| crystal | space group | system | functional | remark | result |
|---|---|---|---|---|---|
| rhombohedral Ca3Cu4 | R-3, No. 148 | - | WC | - | density of states within about 0.4 eV of the Fermi level 0.469 states/eV per atom |
| monoclinic Nb5SiAs2 | C2/c, No. 15 | - | rev-vdW-DF2 | - | density of states within about 0.4 eV of the Fermi level 0.565 states/eV per atom |
| wurtz-stannite MgCu2SiS4 | - | point defect Ta_Cu, site fraction 1/8 | HSE06 hybrid DFT | - | lattice constant a 7.588 Å; lattice constant b 6.553 Å; lattice constant c 6.204 Å; mean distance from the doped site to its 4 nearest neighbours 2.414 Å; change in volume per atom 1.614 % |
| rhombohedral MgZn6Se5Te2 | R3m, No. 160 | point defect Sb_Zn (site 2 of 6), site fraction 1/18 | r2SCAN meta-GGA | - | substitution energy 2.73 eV |
| BaHg2 | Imma | (110) surface, 4.3 Å film | r2SCAN meta-GGA | doubtful | density of states within about 0.2 eV of the Fermi level 0.574 states/eV per atom |
| monoclinic HgSn3SbP | P21/m, No. 11 | - | HSE06 hybrid DFT | - | calculated band gap 0.00 eV |
| hexagonal La3MnGa3Ge2(10-10) surface | P-62m, No. 189 | t_film = 18.7 Å | WC | not the ground state; doubtful: it includes the strain energy of another functional's geometry | surface energy 1.12 J/m² |
| cubic LaCrF6 | Fm-3m, No. 225 | - | DFT (PBEsol) | - | largest spin moment on one atom 2.490 μB |